Simulation summary

At the DFT-HSE06 level, an O vacancy near the interface of amorphous La2O3 on amorphous SiO2 (6.0 Å into the amorphous SiO2 from interface 1, at a site bonded to 2 Si) (remark: one site in one model) shows a net spin magnetic moment in charge state 0 of 0.00 μ_B and a closest Si–Si distance across the vacancy at charge 0 of 2.43 Å.
At the DFT-HSE06 level, O interstitial defect in the vicinity of the orthorhombic HfO₂(100)/a-SiO₂ interface (a-SiO₂, 0.5 Å from interface 1, neighbours 1 Hf + 1 O at q = +1, 1 Hf + 1 Si at q = -2) (remark: one site in one model) shows a net spin magnetic moment in charge state -2 of 0.00 μ_B, an O–Si bond length, the shortest bond of the O atom, in charge state -2 of 1.592 Å and an IAO-based partial atomic charge on O at total charge -2 of -0.89 e.
According to rev-vdW-DF2 on r²SCAN+rVV10 geometries, a single P atom on a pristine freestanding 1H-WSe₂ monolayer (at the maximum of the minimum-energy path through the sheet) (remark: bonds of the sheet break open) has a total spin magnetic moment of 1 μ_B.
At the DFT-HSE06 level, extra O atom at an interstitial site near the amorphous HfO₂/amorphous In₂O₃ interface (a-HfO₂, 0.0 Å from interface 1, neighbours 1 Hf + 2 O at q = +2, 2 Hf + 1 In at q = -2) (remark: one site in one model) shows a net spin magnetic moment in charge state -1 of 1 μ_B, an O–Hf bond length, the shortest bond of the O atom, in charge state -1 of 2.074 Å, an IAO-based partial atomic charge on O at total charge -1 of -0.63 e and a largest local magnetic moment by Hirshfeld analysis, on O, charge state -1 of 0.48 μ_B.
According to DFT-HSE06, extra O atom at an interstitial site near the amorphous HfO₂/amorphous InGaZn₄O₇ interface (0.1 Å from interface 2 in a-HfO₂, bonded to 1 O for q = +2 and to 2 Hf + 1 In for q = -2) (remark: one site in one model) has a net spin magnetic moment in charge state +2 of 2 μ_B, a shortest bond length of the O atom, to O, charge state +2 of 1.195 Å, an IAO-based partial atomic charge on O at total charge +2 of 0.11 e and a largest local magnetic moment by Hirshfeld analysis, on O, charge state +2 of 0.99 μ_B.
According to r²SCAN+rVV10, a single H atom on suspended graphene containing a Stone–Wales defect (at its landing site) (remark: the spin state depends on the k-mesh) has a total spin magnetic moment of 1 μ_B.
At the DFT-HSE06 level, a near-interface indium vacancy at the Al₂O₃/In₀.₅Ga₀.₅As(001) interface with cation termination (3.3 Å into the In0.5Ga0.5As from interface 2, the lower cation-terminated (001) face of In0.5Ga0.5As against Al2O3, at a site bonded to 4 As) (remark: one site in one model; the defect moves or rebonds away from this site) shows a net spin magnetic moment in charge state +3 of 0.00 μ_B and a closest As–As distance across the vacancy at charge +3 of 2.49 Å.
According to DFT-HSE06, the V_Si(H)_4 defect near the interface of a SiO₂ overlayer on Si-strained Si₀.₇₅Ge₀.₂₅(001) (distance from interface 1 into the Si₀.₇₅Ge₀.₂₅: 3.5 Å) (remark: one site in one model) has a net spin magnetic moment in charge state 0 of 0.00 μ_B.
According to DFT-HSE06, substitutional C at the Si site near the interface between SiO₂ and the polar faces of 4H-SiC (0.9 Å into the amorphous SiO2 from interface 2, the C face, (000-1), of 4H-SiC against SiO2, at a site bonded to 1 C + 3 O) (remark: one site in one model) has a net spin magnetic moment in charge state -1 of 1 μ_B, a C–O bond length, the shortest bond of the C atom, in charge state -1 of 1.340 Å, an IAO-based partial atomic charge on C at total charge -1 of 0.34 e and a largest local magnetic moment by Hirshfeld analysis, on C, charge state -1 of 0.41 μ_B.
At the r²SCAN+rVV10 level, one Si atom on free-standing graphene with a 21.8° tilt boundary of pentagons and heptagons (at the transition state for passing through) (remark: bonds of the sheet break open) shows a total spin magnetic moment of 0.00 μ_B.
At the DFT-HSE06 level, an adsorbed Au atom on an isolated WSe₂ monolayer (2H polytype) with both in-plane lattice constants expanded by 4% (remark: such sites, shapes and spins missed their lab check) shows a N_↑ − N_↓ (q = +1) of 0.0 μ_B, a shortest Au–Se interatomic distance at charge +1 of 2.38 Å, a height of the Au atom above the outermost atomic plane (q = +1) of 2.26 Å, an Au Bader charge, charge state +1 of 0.19 e, a N_↑ − N_↓ (q = 0) of 1 μ_B and a shortest Au–Se interatomic distance at charge 0 of 2.56 Å.
At the DFT-HSE06 level, substitutional aluminum (Al_Ga) with additional fluorine near the a-HfO₂/a-InGaZnO₄ heterointerface (at a depth of 1.0 Å in amorphous InGaZnO₄ from interface 1) (remark: one site in one model) shows a net spin magnetic moment in charge state -1 of 0.00 μ_B.
At the DFT-HSE06 level, an N vacancy near the interface of HfO2 on GaN(0001) (1.5 Å into the GaN from interface 1, the Ga face, (0001), of GaN against HfO2, at a site bonded to 4 Ga) (remark: one site in one model) shows a net spin magnetic moment in charge state -1 of 0.00 μ_B and a closest Ga–Ga distance across the vacancy at charge -1 of 2.72 Å.
According to DFT-HSE06, oxygen-vacancy–hydrogen complex near the interface of an amorphous Al₂O₃ film on amorphous SiO₂ (at a depth of 2.1 Å in amorphous Al₂O₃ from interface 1) (remark: one site in one model; the passivant doesn't stay bonded at the defect; its depth differs with its charge) has a net spin magnetic moment in charge state +3 of 0.00 μ_B, a H–O bond length, the shortest bond of the H atom, in charge state +3 of 0.979 Å and an IAO-based partial atomic charge on H at total charge +3 of 0.40 e.
According to DFT-HSE06, a single Si vacancy in the near-interface region of SiO₂ on (111)-oriented Si (1.5 Å into the Si from interface 2, Si coordination 4) (remark: one site in one model; the defect moves or rebonds away from this site) has a net spin magnetic moment in charge state +2 of 0.00 μ_B and a closest Si–Si distance across the vacancy at charge +2 of 3.14 Å.
According to DFT-HSE06, a vacant As site close to the coherent, pseudomorphic Al₀.₂₅Ga₀.₇₅As/GaAs(001) interface (Al₀.₂₅Ga₀.₇₅As side of interface 1, d = 2.1 Å, NN = 1 Al + 3 Ga) (remark: one site in one model) has a net spin magnetic moment in charge state -3 of 0.00 μ_B and a shortest Al–Ga separation across the vacancy, charge state -3 of 2.59 Å.
At the DFT-HSE06 level, an O vacancy with 2 N in place of 2 O beside it near the interface of amorphous Al2O3 on amorphous InGaZnO4 (6.4 Å into the amorphous InGaZnO4 from interface 1) (remark: one site in one model) shows a net spin magnetic moment in charge state +5 of 1 μ_B and a largest local magnetic moment by Hirshfeld analysis, on N, charge state +5 of 0.52 μ_B.
At the DFT-HSE06 level, an O vacancy near the interface of amorphous Al2O3 on β-Ga2O3(-201) (6.0 Å into the β-Ga2O3 from interface 1, at a site bonded to 4 Ga) (remark: one site in one model) shows a net spin magnetic moment in charge state +1 of 1 μ_B, a closest Ga–Ga distance across the vacancy at charge +1 of 3.26 Å and a largest local magnetic moment by Hirshfeld analysis, on Ga, charge state +1 of 0.36 μ_B.
According to DFT-HSE06, substitutional Co on the Mo site with an adjacent H adatom in freestanding single-layer 2H-MoS₂ (remark: such sites, shapes and spins missed their lab check) has a N_↑ − N_↓ (q = +1) of 1 μ_B, a shortest Co–S interatomic distance at charge +1 of 2.18 Å, a Co Bader charge, charge state +1 of 0.64 e, a shortest H–S interatomic distance at charge +1 of 1.35 Å, a height of the H atom above the outermost atomic plane (q = +1) of 1.17 Å and a H Bader charge, charge state +1 of 0.03 e.
At the DFT-HSE06 level, a Ga dangling bond (backed by three As) with added OH near the interface of HfO2 on GaAs(110) (depth 0.9 Å in GaAs, interface 2 = lower (110) GaAs face meeting HfO₂) (remark: one site in one model; the passivant also bonds to other atoms) shows a net spin magnetic moment in charge state 0 of 0.00 μ_B.
According to DFT-HSE06, extra O atom at an interstitial site near the amorphous Al₂O₃/amorphous InGaZn₄O₇ interface (a-InGaZn₄O₇ side, 5.7 Å from interface 1, nearest neighbors 1 Ga and 2 Zn (q = +1), 3 Ga (q = -2)) (remark: one site in one model; the defect moves or rebonds away from this site) has a net spin magnetic moment in charge state +1 of 1 μ_B, an O–Ga bond length, the shortest bond of the O atom, in charge state +1 of 1.791 Å, an IAO-based partial atomic charge on O at total charge +1 of -1.12 e and a largest local magnetic moment by Hirshfeld analysis, on O, charge state +1 of 0.48 μ_B.
According to DFT-r2SCAN, Mo_i in a-Si:H ([H] = 10 at.%) (q = 0, mean over supercells) (remark: a learned potential made the glass; a saddle is unconfirmed) has a M_tot at the migration TS of 0.7 μ_B, a Mo nearest-neighbor distance at the top of the migration barrier of 2.11 Å and a strain energy of the glass at the transition state of migration of 2.51 eV.
According to DFT-HSE06, an O vacancy with 2 N in place of 2 O beside it near the interface of orthorhombic Hf0.5Zr0.5O2(100) on amorphous Al2O3 (at a depth of 0.7 Å in amorphous Al₂O₃ from interface 1) (remark: one site in one model) has a net spin magnetic moment in charge state -2 of 0.00 μ_B.
According to DFT-HSE06, a near-interface V_O–H complex for HfO₂/SiO₂ on Si(001) in model 2 (0.8 Å from the upper (001) face of Si, interface 1, into amorphous SiO₂) (remark: one site in one model) has a net spin magnetic moment in charge state +1 of 0.00 μ_B, a H–Si bond length, the shortest bond of the H atom, in charge state +1 of 1.531 Å and an IAO-based partial atomic charge on H at total charge +1 of -0.21 e.
According to DFT-HSE06, an As vacancy with added H near the Al₂O₃/Ga-terminated GaAs(001) interface (GaAs side, 1.7 Å from interface 1, i.e. the upper (001) face of GaAs with cation termination meeting Al₂O₃) (remark: one site in one model; the passivant doesn't stay bonded at the defect; its depth differs with its charge) has a net spin magnetic moment in charge state +2 of 0.00 μ_B, a H–O bond length, the shortest bond of the H atom, in charge state +2 of 0.969 Å and an IAO-based partial atomic charge on H at total charge +2 of 0.41 e.
According to DFT-HSE06, interstitial O near the interface of SiO2 on the polar faces of Al0.25Ga0.75N (0.3 Å into the amorphous SiO2 from interface 2, the N face, (000-1), of Al0.25Ga0.75N against SiO2, bonded to 1 Ga + 1 O + 1 Si at charge +2, bonded to 1 Ga + 1 Si at charge -2) (remark: one site in one model; the defect moves or rebonds away from this site) has a net spin magnetic moment in charge state +1 of 1 μ_B, an O–Si bond length, the shortest bond of the O atom, in charge state +1 of 1.650 Å, an IAO-based partial atomic charge on O at total charge +1 of -0.68 e and a largest local magnetic moment by Hirshfeld analysis, on O, charge state +1 of 0.53 μ_B.
At the DFT-HSE06 level, a complex of one nitrogen vacancy and 2 fluorine atoms near the interface of SiO₂ on GaN(11̄00) (distance from interface 1 into the GaN: 0.5 Å) (remark: one site in one model) shows a net spin magnetic moment in charge state 0 of 1 μ_B and a largest local magnetic moment by Hirshfeld analysis, on Ga, charge state 0 of 0.35 μ_B.
At the DFT-HSE06 level, an O vacancy with 2 N in place of 2 O beside it near the interface of Al2O3 on GaN(0001) (GaN(0001)/a-Al₂O₃, Ga face, interface 1, distance 0.8 Å into a-Al₂O₃) (remark: one site in one model; involves a charge at which two N have bonded as N2 or its anion; the defect moves or rebonds away from this site) shows a net spin magnetic moment in charge state +2 of 0.00 μ_B.
At the DFT-HSE06 level, a Ga dangling bond with three N back-bonds plus an added O atom near the interface between Al₂SiO₅ and GaN(0001) (distance from interface 1 0.8 Å, within GaN, (0001) Ga-face in contact with Al₂SiO₅) (remark: one site in one model; the passivant also bonds to other atoms) shows a net spin magnetic moment in charge state 0 of 1 μ_B, an O–Al bond length, the shortest bond of the O atom, in charge state 0 of 1.836 Å, an IAO-based partial atomic charge on O at total charge 0 of -0.53 e and a largest local magnetic moment by Hirshfeld analysis, on O, charge state 0 of 0.67 μ_B.
At the DFT-HSE06 level, an Al vacancy near the interface of a Si₃N₄ layer on the polar faces of Al₀.₂₅Ga₀.₇₅N (5.8 Å from interface 1 toward the Al₀.₂₅Ga₀.₇₅N bulk, metal-polar (0001) Al₀.₂₅Ga₀.₇₅N/Si₃N₄ boundary, bonds to 4 N) (remark: one site in one model; the defect moves or rebonds away from this site) shows a net spin magnetic moment in charge state +2 of 1 μ_B, a closest N–N distance across the vacancy at charge +2 of 1.26 Å and a largest local magnetic moment by Hirshfeld analysis, on Ga, charge state +2 of 0.20 μ_B.
At the DFT-HSE06 level, an O vacancy near the interface of amorphous Al2O3 on ZnO(11-20) (3.5 Å into the amorphous Al2O3 from interface 2, at a site bonded to 3 Al) (remark: one site in one model) shows a net spin magnetic moment in charge state 0 of 0.00 μ_B and a closest Al–Al distance across the vacancy at charge 0 of 2.66 Å.
At the DFT-HSE06 level, S on Si's site with added H near the interface of pseudomorphic Si0.75Ge0.25 on Si(001) (distance from interface 1 into the Si₀.₇₅Ge₀.₂₅: 3.3 Å) (remark: one site in one model) shows a net spin magnetic moment in charge state +1 of 0.00 μ_B.